First-principles data

La4Ru2In5 (P2/m, no. 10) by r2SCAN → reflectance (λ = 450 nm) 52 %, reflectance (λ = 550 nm) 56 %, reflectance (λ = 633 nm) 60 %, reflectance (λ = 650 nm) 61 %